First-principles data

r2SCAN run on InGeO3 (C2/c) finished: elastic constant (C44) = 24.4 GPa, elastic constant (C55) = 32.7 GPa, elastic constant (C66) = 51.6 GPa, elastic constant (C15) = 10.0 GPa, elastic constant (C25) = -0.7 GPa, elastic constant (C35) = 11.1 GPa
r2SCAN run on TaNi2Au (I-4m2) finished: absorption of a small sphere in water (400 to 700 nm) = 7.2 μm²/μm³, absorption of a small sphere in water (700 to 1350 nm) = 3.5 μm²/μm³
r2SCAN run on YPd2Au3 (Imm2) finished: reflectance (450 nm) = 57 %, reflectance (550 nm) = 58 %, reflectance (633 nm) = 61 %, reflectance (650 nm) = 62 %
r2SCAN run on Cu2SnP2 (P-3m1) finished: states at Fermi level with spin-orbit coupling = 0.42 per eV per atom
r2SCAN+rVV10 run on SrPd2Bi2 (P21/m) finished: states at the Fermi level = 0.41 per eV per atom
HSE06 run on NiRh2Te4 (Fd-3m) finished: calculated band gap with spin-orbit coupling = 0.00 eV
r2SCAN run on Y2PdPt (P21/m) finished: volume = 22 Å³/atom
r2SCAN run on HfCo6Si6 (P6/mmm) finished: states at Fermi level with spin-orbit coupling = 0.50 per eV per atom, cohesive energy with spin-orbit coupling = 5.19 eV/atom